## reaction ReBr4(g) + e⁻ → ReBr3⁻(g) + Br(g)
CCSD(T)//ωB97X-D3(BJ) results
remark: not checked against measurements; a large triples correction
thermochemical threshold at 0 K: -0.09 eV

## the gas-phase dissociative ionization e⁻ + SeO2(OH)2 → SeO(OH)2⁺ + O + 2 e⁻
r2SCAN-D4//ωB97X-D3(BJ) results
remark: not checked against measurements
thermochemical threshold at 0 K: 13.00 eV

## CuH⁺ formation from gas-phase CuH2 (e⁻ + CuH2 → CuH⁺ + H + 2e⁻)
PBE0-D3(BJ)//ωB97X-D3(BJ) results
remark: not checked against measurements
thermochemical threshold at 0 K: 10.69 eV

## gas-phase dissociative ionization e⁻ + PhCN → Ph⁺ + CN + 2 e⁻, parent molecule: benzonitrile
r2SCAN-D4//ωB97X-D3(BJ) results
thermochemical threshold at 0 K: 13.83 eV

## H⁺ fragment ion production via e⁻ + BH3 → BH2 + H⁺ + 2e⁻ in the gas phase
ωB97M-V//ωB97X-D3(BJ) results
remark: not checked against measurements
thermochemical threshold at 0 K: 17.98 eV

## electron-induced fragmentation of gas-phase SI into I⁺, a neutral sulfur atom and 2 outgoing electrons
r2SCAN-D4//ωB97X-D3(BJ) results
remark: not checked against measurements
thermochemical threshold at 0 K: 12.75 eV

## gas-phase ion-pair formation e⁻ + Mo(tBu)F5 → MoF5⁻ + tBu⁺ + e⁻
PBE0-D3(BJ)//ωB97X-D3(BJ) results
remark: not checked against measurements
thermochemical threshold at 0 K: 4.43 eV

## dissociation of an isolated FNO2 molecule into FNO and O⁻ upon capture of a free electron
r2SCAN-D4//ωB97X-D3(BJ) results
remark: not checked against measurements
thermochemical threshold at 0 K: 1.77 eV

## the gas-phase dissociative ionization e⁻ + GeMe2(NMe2) → GeMe2 + NMe2⁺ + 2 e⁻
B2GP-PLYP-D3(BJ)//ωB97X-D3(BJ) results
remark: not checked against measurements; a structure keeps a stray imaginary mode; a ground state's spin is unsure; the ion is taken intact, though it has a lower isomer
thermochemical threshold at 0 K: 10.90 eV

## dissociation of an isolated CF3CHF molecule into C2HF3 and F⁻ upon capture of a free electron, parent molecule: 1,2,2,2-tetrafluoroethyl radical
r2SCAN-D4//ωB97X-D3(BJ) results
remark: not checked against measurements
thermochemical threshold at 0 K: -0.18 eV

## gas-phase dissociative electron attachment e⁻ + InF3(NCMe) → InF2(NCMe) + F⁻, NCMe: acetonitrile
ωB97M-V//ωB97X-D3(BJ) results
remark: not checked against measurements
thermochemical threshold at 0 K: 1.45 eV

## the gas-phase dissociative electron attachment e⁻ + SnH(OMe)2 → SnH(OMe) + OCH3⁻
r2SCAN-D4//ωB97X-D3(BJ) results
remark: not checked against measurements
thermochemical threshold at 0 K: 0.39 eV

## WCl⁺ formation from gas-phase WHCl (e⁻ + WHCl → WCl⁺ + H + 2e⁻)
r2SCAN-D4//ωB97X-D3(BJ) results
remark: not checked against measurements
thermochemical threshold at 0 K: 10.94 eV

## H⁺ fragment ion production via e⁻ + PH2F → PHF + H⁺ + 2e⁻ in the gas phase
CCSD(T)//ωB97X-D3(BJ) results
remark: not checked against measurements
thermochemical threshold at 0 K: 16.92 eV

## Br⁺ fragment ion production via e⁻ + SbHBr → SbH + Br⁺ + 2e⁻ in the gas phase
B2GP-PLYP-D3(BJ)//ωB97X-D3(BJ) results
remark: not checked against measurements
thermochemical threshold at 0 K: 14.28 eV

## gas-phase dissociative ionization e⁻ + TaF5(SMe2) → TaF4(SMe2) + F⁺ + 2 e⁻
PBE0-D3(BJ)//ωB97X-D3(BJ) results
remark: not checked against measurements
thermochemical threshold at 0 K: 23.51 eV

## dissociation of an isolated P(O)H2 molecule into PH2 and O⁻ upon capture of a free electron
B2GP-PLYP-D3(BJ)//ωB97X-D3(BJ) results
remark: not checked against measurements
thermochemical threshold at 0 K: 3.21 eV

## gas-phase dissociative electron attachment e⁻ + BH2(NHMe) → BH2⁻ + NHMe
ωB97M-V//ωB97X-D3(BJ) results
remark: not checked against measurements; a ground state's spin is unsure
thermochemical threshold at 0 K: 5.64 eV

## dissociation of an isolated PtBr4 molecule into PtBr3 and Br⁻ upon capture of a free electron
PBE0-D3(BJ)//ωB97X-D3(BJ) results
remark: not checked against measurements; a ground state's spin is unsure
thermochemical threshold at 0 K: -1.60 eV

## gas-phase ion-pair formation e⁻ + GeCl4(NMe3) → GeCl4⁻ + NMe3⁺ + e⁻
r2SCAN-D4//ωB97X-D3(BJ) results
remark: not checked against measurements
thermochemical threshold at 0 K: 5.63 eV

## polar dissociation of an isolated BCl3(PH3) molecule to BCl2(PH3)⁺ and Cl⁻ by electron impact
r2SCAN-D4//ωB97X-D3(BJ) results
remark: not checked against measurements
thermochemical threshold at 0 K: 7.00 eV

## e + SiF2(OH)2 → OH + SiF2(OH)+ + 2e (dissociative ionization, gas phase)
CCSD(T)//ωB97X-D3(BJ) results
remark: not checked against measurements
thermochemical threshold at 0 K: 14.18 eV

## the gas-phase dissociative ionization e⁻ + C2H3 → CH2⁺ + CH + 2 e⁻, parent molecule: vinyl radical
ωB97M-V//ωB97X-D3(BJ) results
remark: not checked against measurements
thermochemical threshold at 0 K: 17.33 eV

## polar dissociation of an isolated AlCl3(C2H4) molecule to AlCl3⁻ and C2H4⁺ by electron impact
B2GP-PLYP-D3(BJ)//ωB97X-D3(BJ) results
remark: not checked against measurements
thermochemical threshold at 0 K: 9.50 eV